Simulation summary

compound  case  theory  binding energy of one added H atom [eV]  volume that one added H atom takes up [Å³]  change of the cell's net moment with one H atom added [μB]
Ti2SiC MAX phase  H_i  DFT (r2SCAN)  -0.36  1.3  0.00